Computed values

We ran GGA-PBEsol on Ti/C co-substituted wurtzite Al₀.₇₅Sc₀.₂₅N (8.33% of cation sites Ti, 8.33% of anion sites C) (unstressed, disorder represented by a single Al₃₂Sc₁₂Ti₄C₄N₄₄ quasirandom cell) (remark: the same calculation in r2SCAN+rVV10 missed its lab check) and found that its optical dielectric constant normal to the c-axis is 5.86 and its ε_∞ parallel to c is 6.40.
We ran r²SCAN+rVV10 on O on As's site in free-standing monolayer arsenene (buckled honeycomb) (remark: such values missed their lab check) and found that its (+1/0) donor level above the valence band is -0.13 eV, its (+1/0) donor level below the conduction band is 2.05 eV, its charge-state transition energy E(+1/0) on the absolute vacuum scale is -5.80 eV, its (0/−1) acceptor level above the valence band is 1.54 eV, its (0/−1) acceptor level below the conduction band is 0.38 eV and its charge-state transition energy E(0/-1) on the absolute vacuum scale is -4.13 eV.
When a pair of neutral Si and Se atoms in vacuum (b = 0 trajectory on the lowest electronic state found, as a function of relative translational energy) is calculated with scalar-relativistic LDA (remark: not checked against measurements), the classical turning point at 1000 eV is 0.4929 angstrom and the classical turning point at 3000 eV is 0.3244 angstrom.
When vacancy-mediated nickel diffusion on the ruthenium sublattice in Ru (path: the lowest for long-range travel) is calculated with GGA-PBEsol, the migration energy ΔE_m is 2.12 eV.
When a Zn atom (bonded to 4 O; 3.50 Å from the defect) at interstitial H (charge -1; as H on metal; nearest metals Ga at 1.7 Å, Zn at 1.7 Å, Ga at 3.0 Å, In at 3.3 Å and Ga at 3.4 Å) in InGaZnO₄ with an amorphous structure is calculated with HSE06 on r²SCAN geometries (remark: such values missed their lab check; a learned potential made the glass; the structure isn't a minimum in HSE06; usually not the lowest form at this charge), the ⁶⁷Zn NMR quadrupolar coupling parameter C_Q is 31.8 MHz.
We ran optB88-vdW//rev-vdW-DF2 on the surface reaction SiH₃SiH(a) → SiH₃(a) + SiH(a) on Si-terminated MnP-structured RhSi(011) (axes b < a < c) (remark: not checked against measurements) and found that its reaction energy with each species adsorbed separately is -0.39 eV.
We ran ωB97X-D3(BJ) on gaseous YBr (name: yttrium monobromide) and found that its Hirshfeld charge q(Y) is 0.26 e and its Hirshfeld charge q(Br) is -0.26 e.
We ran r²SCAN+rVV10 on a surface Ti atom (bonded to 8 Si, and to Cl of the adsorbate; level with the adsorbate-free surface's top heavy atom; one of 3 alike) beside intact adsorbed Si2Cl6 on bare, unpassivated (001) surface of the C54 polymorph of TiSi₂ (surface coverage 0.64 nm⁻²) (remark: the thin slab distorts; the surface is metastable, as it has a lower form; partly dissociated, with a bond stretched by over 18%; at best metastable, as a reacted form is lower; a bond of the surface opens) and found that its smallest bond length d(Ti–Si) is 2.60 angstrom, its largest bond length d(Ti–Si) is 2.84 angstrom and its r(Ti_surf–Cl_ads) is 2.64 angstrom.
When wurtzite GaN with 6.25% Be on the cation sublattice compensated by V_N on 2.08% of N sites (stress-free, single Ga₄₅Be₃N₄₇ special quasirandom structure, lowest-barrier path found without constraints for polarization reversal in 48 formula units) is calculated with r2SCAN meta-GGA (remark: not checked against measurements), the ferroelectric switching barrier is 106.9 meV per formula unit.
We ran LAK on r²SCAN geometries on an In atom (bonded to 6 O; 3.33 Å from the defect) at an O vacancy holding two H (charge 0; as two H on metals; the missing O was bonded to 2 In and 2 Zn; nearest metals Zn at 1.9 Å, In at 2.1 Å, In at 2.2 Å, Zn at 3.0 Å and Zn at 3.3 Å) in a-InZnO (In:Zn = 1:2) (remark: such values missed their lab check, which had only other elements; a learned potential made the glass) and found that its ¹¹⁵In quadrupolar coupling constant C_Q is 250 MHz.
We ran ωB97M-V//ωB97X-D3(BJ) on the gas-phase dissociation Ge(OH)(dmamp)⁻ (rearranged) → Ge(OH) + dmamp⁻ (dmamp: 1-dimethylamino-2-methyl-2-propoxo) (remark: not checked against measurements; the ion is at best metastable; a dipole-bound anion wouldn't show in this basis) and found that its dissociation energy D_0 is 2.22 eV.
When an unsupported 3-cation-layer Hf₀.₅Zr₀.₅O₂ (011) slab cleaved from the monoclinic P21/c phase (layered order with Hf and Zr each on every other plane, no surface passivation) is calculated with HSE06 on r²SCAN+rVV10 geometries (remark: not checked against measurements; the k-mesh can miss a band edge), the ionisation potential referenced to the higher of the two faces' vacuum levels is 7.99 eV, the ionisation energy on the lower-vacuum-level side is 7.19 eV, the electron affinity χ on the side with the higher vacuum level is 3.15 eV, the electron affinity of the surface with the lower vacuum level is 2.35 eV and the calculated E_gap (counting any surface states) is 4.84 eV.
When Ag on Si's site next to interstitial H in diamond cubic Si (Fd-3m) (charge +1, spin 1/2, about C1 symmetry, nucleus: Si with 3 Si at 2.31 to 2.38 Å and 1 Ag at 2.40 Å, 4.16 Å from the atom with the most spin) is calculated with PBEsol on HSE06 geometries (remark: the isotropic part lacks core polarization), the ²⁹Si isotropic hyperfine coupling constant is -19.0 MHz and the ²⁹Si anisotropic hyperfine parameter b (with A∥ = a + 2b) is -10.1 MHz.
When 2-atom silver cluster on the (111) surface of platinum (lowest-energy structure found, unreacted with the surface) is calculated with RPBE (remark: the same calculation in r2SCAN+rVV10 missed its lab check), the binding energy per atom relative to isolated adatoms (positive = bound) is -0.01 eV, the dissociation energy for loss of one atom as an isolated adatom is -0.03 eV, the ΔE per atom relative to bulk metal is -0.08 eV and the cohesive energy per atom of the adsorbed cluster, including its bonding to the surface, vs. free atoms (positive = bound) is 2.10 eV.
When a freestanding HfO₂ membrane with (001) faces and 6 cation layers, derived from the polar oIII polymorph (Pca2_1) (polarization along c, per 26 Å² cell: 1 H₂O on each side, 1 H⁺ removed from the positive side and added to the negative side) is calculated with PBEsol on r²SCAN+rVV10 geometries (remark: not checked against measurements; rough, as the bare film leaves this phase), the total adsorption energy E_ads of H₂O per cell, referenced to the clean film (negative = exothermic) is -2.649 eV.
We ran ωB97X-D3(BJ) on gaseous GeF2Br⁻ (singlet, anion of: bromodifluorogermyl radical) and found that its distance from the germanium centre to a ligand fluorine atom is 1.807 angstrom, its Ge-Br internuclear distance is 2.508 angstrom, its Br–Ge–F angle is 96 deg and its F–Ge–F angle is 95 deg.